DFT results

* amorphous indium gallium zinc oxide with an atomic ratio of In:Ga:Zn = 1:3:2, O atom (bonded to 1 In, 1 Ga and 1 Zn at 1.86 to 2.16 Å), undefected host, quenched structure no. 3: r²SCAN with semicore states (remark: such values missed their lab check; a learned potential made the glass) C_Q(¹⁷O) 5.27 MHz
* bare (111)-oriented iridium surface, Si atom (in C3H9Si; bonded to 3 C, and to Ir of the surface) of the adsorbed product of the step SiHMe3 → SiMe3* + H*, 0.98 nm⁻² coverage: r²SCAN ΔSCF on r²SCAN+rVV10 geometries (remark: its lab check passed, but had no case like this; the product may have lower forms) silicon 2p3/2 electron binding energy below the Fermi level after calibration against a single experimental peak 98.80 eV